| compound | space group | system | theory | remark | highest phonon wavenumber at q = 0 (without LO–TO splitting) [cm^-1] |
|---|---|---|---|---|---|
| LaCu2In | Fm-3m | under uniaxial strain of -4.5% in the [111] direction, other dimensions fixed | PET-OMat-S (machine-learned potential) | without LO-TO splitting | 162 |